{"formula": "VMoC(11-20) surface", "sg": "P3m1", "case": "film thickness 4.4 Å", "xc": "r2SCAN+SOC", "DOS near EF (about ±0.2 eV) [states/eV per atom]": 0.859}